Task: estimate the DFT-r2SCAN result for Cs2Ca2NpO6 (C2/m).
Answer: net magnetization 0.1 μB per atom

Q: What does r²SCAN+rVV10 give for RbIn2NpBr6 (R3)?
A: The net magnetization is 0.4 μB per atom.

Q: What does r²SCAN+U give for Fr2RbCrF6 (Fm-3m)?
A: The net magnetization is 0.3 μB per atom.

Q: What does r²SCAN+U+rVV10 give for ZnMnBr4 (R-3m)?
A: The net magnetization is 0.0 μB per atom.

Task: estimate the DFT-r2SCAN result for tetragonal W3Mo4Cr (#123).
Answer: net magnetization 0.0 μB per atom

Task: estimate the r²SCAN+U result for orthorhombic RbCaTiF6 (#74).
Answer: net magnetization 0.1 μB per atom

Task: estimate the DFT-r2SCAN result for tetragonal CaMnCoC2 (#119).
Answer: net magnetization 0.0 μB per atom

Q: What does r²SCAN+U give for monoclinic Mn9Fe4O24 (#8)?
A: The net magnetization is 0.5 μB per atom.